Calculated properties

formula, space group, theory, result
CuLuO2, "R-3m, #166", HSE06, formation energy -2.49 eV per atom
Cu4La3BaO12 (201) surface, "Im-3, #204", r2SCAN, surface energy 1.41 J/m²
AlNiEr, "P-62m, #189", r2SCAN, density 8.03 g/cm³; energy above competing phases 8 meV/atom; states at Fermi level 0.73 per eV per atom
Cs2W2O7, P-1, r²SCAN+U+rVV10, bulk modulus 57 GPa
W2Si, "P4/nmm, #129", vdW-DF-cx, density 14.99 g/cm³; energy above competing phases 14 meV/atom; states at Fermi level 0.24 per eV per atom
Al4La7CsGe4As2Te2, "R-3m, #166", r²SCAN+rVV10, surface energy of the lowest termination of the easiest face 0.50 J/m²
niobium-germanium, "P4/mmm, #123", r2SCAN, formation energy -0.25 eV per atom
GaTi4Ge3Sb3Te, "Pm, #6", r2SCAN, bulk modulus 99 GPa
Zr2Si2AsSe, "P4/nmm, #129", r2SCAN, shear modulus 78 GPa; Young's modulus 191 GPa
WNbCsN4, "R-3m, #166", r²SCAN+rVV10, formation energy -0.80 eV per atom
Ba2La3AsSe2S2, I4/mmm, r2SCAN, formation energy -2.25 eV per atom
Bi2Ca7TeI6, "P-31m, #162", HSE06, computed least direct gap 2.29 eV; computed band gap with spin-orbit coupling 1.65 eV; density 4.26 g/cm³; energy above competing phases 7 meV/atom
AcPS, "Pnma, #62", r²SCAN+rVV10, shear modulus 41 GPa; Young's modulus 103 GPa
BiNa7S2, "I41md, #109", HSE06 with spin-orbit coupling, computed band gap 0.94 eV
IrLiO2, "R-3m, #166", r2SCAN, density 9.78 g/cm³; energy above competing phases 158 meV/atom; cohesive energy 4.78 eV/atom
GaGeO6As, "C2, #5", r²SCAN+rVV10, bulk modulus 29 GPa